We ran an independent-particle absorption spectrum (r²SCAN, shifted to HSE06's gap) on monoclinic Ba4Sr4Y4Al3SiO17N2F [Cm, monoclinic] (gap: HSE06, wavelength: 589, thickness: 500) and found that its theoretical height of the onset of absorption above the band gap is 0.74 eV, its refractive index at 589 nm is 1.97 and its birefringence at 589 nm is 0.020.
We ran an independent-particle absorption spectrum (r²SCAN, shifted to HSE06's gap) on orthorhombic HfSn3O8 [Pmmm, orthorhombic] (gap: HSE06, wavelength: 589, thickness: 500) and found that its theoretical height of the onset of absorption above the band gap is 0.73 eV, its refractive index at 589 nm is 2.00 and its birefringence at 589 nm is 0.088.
We ran an independent-particle absorption spectrum (r²SCAN, shifted to HSE06's gap) on wadsleyite (Mg2SiO4) [Imma, orthorhombic] (gap: HSE06, wavelength: 589, thickness: 500) and found that its theoretical height of the onset of absorption above the band gap is 0.19 eV, its refractive index at 589 nm is 1.67 and its birefringence at 589 nm is 0.010. As measured, Mg2SiO4 (Imma) has a refractive index of 1.702 (β, polycrystal, at 589 nm, mean index, very fine-grained pseudo-isotropic sample). As measured, Mg2SiO4 (forsterite, Pnma) has a size of the birefringence of 0.035 (at 589 nm).
We ran an independent-particle absorption spectrum (r²SCAN, shifted to HSE06's gap) on tetragonal ThTiO4 [I41/a, tetragonal] (gap: HSE06, wavelength: 589, thickness: 500) and found that its theoretical height of the onset of absorption above the band gap is 0.11 eV, its refractive index at 589 nm is 2.15 and its birefringence at 589 nm is 0.075.
When AgSbO3 [Pmma] (gap: HSE06, wavelength: 589, thickness: 500) is calculated with an independent-particle absorption spectrum (r²SCAN, shifted to HSE06's gap), the theoretical height of the onset of absorption above the band gap is 0.44 eV, the refractive index at 589 nm is 2.19 and the birefringence at 589 nm is 0.051.
When triclinic Sr24MnNbW6N32 [P1, triclinic] (gap: own, wavelength: 589, thickness: 500) is calculated with DFT-r2SCAN, the theoretical height of the onset of absorption above the band gap is 0.52 eV, the theoretical Kane energy of the transition across the least direct gap is 0.00 eV, the refractive index at 589 nm is 2.48 and the birefringence at 589 nm is 0.102.
When tetragonal Na4Ag2MnCl8 [I4/mmm, tetragonal] (gap: HSE06, wavelength: 589, thickness: 500) is calculated with an independent-particle absorption spectrum (r²SCAN+rVV10, shifted to HSE06's gap), the theoretical height of the onset of absorption above the band gap is 1.35 eV, the refractive index at 589 nm is 1.79 and the birefringence at 589 nm is 0.005.
We ran an independent-particle absorption spectrum (r²SCAN, shifted to HSE06's gap) on monoclinic ZnSCl2 [C2, monoclinic] (gap: HSE06, wavelength: 589, thickness: 500) and found that its theoretical height of the onset of absorption above the band gap is 0.29 eV, its refractive index at 589 nm is 1.77 and its birefringence at 589 nm is 0.139.
We ran an independent-particle absorption spectrum (r²SCAN+rVV10, shifted to HSE06's gap) on monoclinic TiSn5O12 [P2/c, monoclinic] (gap: HSE06, wavelength: 589, thickness: 500) and found that its theoretical height of the onset of absorption above the band gap is 0.20 eV, its refractive index at 589 nm is 2.07 and its birefringence at 589 nm is 0.045.
We ran an independent-particle absorption spectrum (r²SCAN, shifted to HSE06's gap) on triclinic Cu12Ga5Al7S24 [P1, triclinic] (gap: HSE06, wavelength: 589, thickness: 500) and found that its theoretical height of the onset of absorption above the band gap is 0.09 eV, its refractive index at 589 nm is 2.58 and its birefringence at 589 nm is 0.042.
We ran an independent-particle absorption spectrum (r²SCAN, shifted to HSE06's gap) on tetragonal Y2ThSiON4 [I4/mcm, tetragonal] (gap: HSE06, wavelength: 589, thickness: 500) and found that its theoretical height of the onset of absorption above the band gap is 0.45 eV, its refractive index at 589 nm is 2.61 and its birefringence at 589 nm is 0.011.
When rhombohedral Ag31Cu(SO4)8Te8 [R3, rhombohedral] (gap: HSE06, wavelength: 589, thickness: 500) is calculated with an independent-particle absorption spectrum (r²SCAN, shifted to HSE06's gap), the theoretical height of the onset of absorption above the band gap is 0.69 eV, the refractive index at 589 nm is 2.64 and the birefringence at 589 nm is 0.010.
When Tl4Y7UCl28 [P1] (gap: HSE06, wavelength: 589, thickness: 500) is calculated with an independent-particle absorption spectrum (r²SCAN+rVV10, shifted to HSE06's gap), the theoretical height of the onset of absorption above the band gap is 0.12 eV, the refractive index at 589 nm is 1.90 and the birefringence at 589 nm is 0.059.
We ran an independent-particle absorption spectrum (r²SCAN, shifted to HSE06's gap) on Na3GaSiO5 [Pna21] (gap: HSE06, wavelength: 589, thickness: 500) and found that its theoretical height of the onset of absorption above the band gap is 0.19 eV, its refractive index at 589 nm is 1.60 and its birefringence at 589 nm is 0.017.
We ran an independent-particle absorption spectrum (r²SCAN, shifted to HSE06's gap) on monoclinic Zn4TiGe2SiN8 [P2, monoclinic] (gap: HSE06, wavelength: 589, thickness: 500) and found that its theoretical height of the onset of absorption above the band gap is 0.30 eV, its refractive index at 589 nm is 2.40 and its birefringence at 589 nm is 0.034.
We ran an independent-particle absorption spectrum (r²SCAN, shifted to HSE06's gap) on RbAgZrSeS2 [P21/m] (gap: HSE06, wavelength: 589, thickness: 500) and found that its theoretical height of the onset of absorption above the band gap is 0.91 eV, its refractive index at 589 nm is 2.89 and its birefringence at 589 nm is 0.517.